r2SCAN gives the (001) facet of MgPt4Ga [I4/mmm, tetragonal] a vacuum work function of 4.68 eV.

r2SCAN gives the (001) facet of Zr5CN4 [I4/m, tetragonal] a vacuum work function of 2.30 eV.